- BaMgOPo (space group P63mc): PET-MAD-S 1.6 (machine-learned potential) (remark: without LO-TO splitting) top optical phonon 617 cm⁻¹
- Rh3Pt3Au2Zn4 (space group I4/mmm): SevenNet-0 (machine-learned potential) (remark: without LO-TO splitting) top optical phonon 203 cm⁻¹
- Mg2CdZn2Se5 (space group Imm2): PBEsol (remark: without LO-TO splitting) top optical phonon 333 cm⁻¹
- rhombohedral Bi (space group R-3m), +1.5% uniaxial strain along [1-100]: HSE12s (remark: without LO-TO splitting) top optical phonon 115 cm⁻¹ [experimental value: unstrained Bi (rhombohedral, R-3m): highest zone-centre phonon 100 cm⁻¹ (inelastic neutron scattering)]
- CaPtWO6 (space group P312), in the SrPtWO6 lattice: PET-OMAD-S (machine-learned potential) (remark: without LO-TO splitting) top optical phonon 719 cm⁻¹
- Cd2B (space group P-3m1): HSE06 (remark: without LO-TO splitting) top optical phonon 673 cm⁻¹
- Mg3Zr2 (space group R-3m): LDA (remark: without LO-TO splitting) top optical phonon 255 cm⁻¹
- ReAlPb (space group I4mm): LDA (remark: without LO-TO splitting) top optical phonon 323 cm⁻¹
- TaNi6Sn (space group P4/mmm): r2SCAN (remark: without LO-TO splitting) top optical phonon 261 cm⁻¹
- NbCuNi6 (space group Cmmm), -3% biaxial strain in the (001) plane, other dimensions held: PET-OMAD-S (machine-learned potential) (remark: without LO-TO splitting) top optical phonon 323 cm⁻¹
- BeZn3S4 (space group P-43m), +1.6% uniaxial strain along [001], other dimensions held: PBEsol (remark: without LO-TO splitting) top optical phonon 494 cm⁻¹
- HfV2O7 (space group Pa-3): r2SCAN (remark: without LO-TO splitting) top optical phonon 1055 cm⁻¹
- PtRh2Zn (space group Cmmm): HSE12 (remark: without LO-TO splitting) top optical phonon 236 cm⁻¹
- CsIF (space group I4/mmm): HSE06 (remark: without LO-TO splitting) top optical phonon 233 cm⁻¹
- Ca2Au2PSb (space group P3m1), P = 4 GPa: HSE06 (remark: without LO-TO splitting) top optical phonon 241 cm⁻¹
- ZnCN2 (space group I-42d), P = 4 GPa: MACE-MPA-0 (machine-learned potential) (remark: without LO-TO splitting) top optical phonon 2143 cm⁻¹
- Ca3In6BiSb2 (space group C2/m): PET-OMat-S (machine-learned potential) (remark: without LO-TO splitting) top optical phonon 170 cm⁻¹
- Rh4NiAu (space group P4/mmm): r2SCAN (remark: without LO-TO splitting) top optical phonon 242 cm⁻¹
- CaGa2S2Se2 (space group Cccm), in the SrGa2S2Se2 lattice: SevenNet-l3i5 (machine-learned potential) (remark: without LO-TO splitting) top optical phonon 347 cm⁻¹
- CdRhPdZn (space group F-43m), in the MgRhPdZn lattice: HSE06 (remark: without LO-TO splitting) top optical phonon 222 cm⁻¹
- AuCu I: HSE06 (remark: without LO-TO splitting) top optical phonon 184 cm⁻¹
- RuCu8 (space group I4/mmm): PET-MAD-S 1.6 (machine-learned potential) (remark: without LO-TO splitting) top optical phonon 228 cm⁻¹
- GaAlB2P4 (space group Amm2), biaxially strained by -3% in the (001) plane, cell otherwise fixed: HSE06 (remark: without LO-TO splitting) top optical phonon 737 cm⁻¹
- Zr2SSeTe2 (space group P3m1), at 0.5 GPa: r²SCAN+D3(BJ) (remark: without LO-TO splitting) top optical phonon 292 cm⁻¹